Simulation summary

| Crystal | Symmetry | Case | Method | Result |
|---|---|---|---|---|
| Ga$_2$Sb | P6$_3$/mmc, #194 | +1.2% uniaxial strain along [0001] | GGA-PBEsol | density of states within about 0.2 eV of the Fermi level 0.394 states/eV per atom; uniaxial stress, positive in tension 0.830 GPa |
| Pd$_2$VTaSi$_4$ | P4/mmm, #123 | - | r²SCAN | lowest optical phonon at the zone centre (negative if imaginary) 55.65 cm⁻¹ |
| PdPtNi$_2$ | P4/mmm, #123 | - | SOGGA | lowest optical phonon at the zone centre (negative if imaginary) 136.6 cm⁻¹ |
| Zn3S2Te | Imm2 | - | evGW@r²SCAN | computed band gap 2.8 eV |